Computed values

MnCoAs (space group F-43m) by a learned potential, Reuss's bound at 300 K, on a structure that the potential relaxed and DFT didn't -> Reuss bulk modulus at 300 K from a machine-learning interatomic potential 116.3 GPa
AsGaS₂Zn₂ (space group Cmc2₁) by DFT (r2SCAN) -> volume per atom 21 Å³ per atom
MoN₂Zr₂ (space group P4/nmm) by DFT (r2SCAN) -> mass density 7.92 g/cm^3, energy above the lowest-energy combination of other phases 12 meV per atom, cohesive energy 6.87 eV/atom, DOS(E_F) 0.28 per eV per atom
HfN₂Sc (space group R3̄m), wavelength: 633, thickness: 10 by r2SCAN, from the optical spectrum -> free-carrier plasma frequency ω_p 6.77 eV